Simulation summary

- MgZnGe$_{2}$O$_{6}$ (R3, no. 146): rigid-ion Morse (force field) B$_{0}$ 189 GPa